Calculations on the aqueous conversion of [Zn(C5H10NO2S)(H2O)3]⁺ (octahedral, singlet, ligand bound by 1 amine N, 1 carboxyl O and 1 thioether S) to [Zn(C5H10NO2S)(H2O)2]⁺ (square pyramidal, singlet, ligand bound by 1 amine N, 1 carboxyl O and 1 thioether S) (balanced by liquid water; ligand, in any protonation state: L-methioninate) with PBE0-D3(BJ)/SMD//B3LYP-D4 with no outer waters (remark: not checked against measurements) yield a Gibbs energy change under standard-state conditions at 25 °C of 0.6 kJ/mol.